Simulation summary

Within r2SCAN, tetragonal SrMgAgAu2 (space group I-4m2, no. 119) is found to have a spectral width of the indefinite-permittivity range of 0.00 eV and a ⟨ε_2^inter⟩ (800–2500 nm) of 36.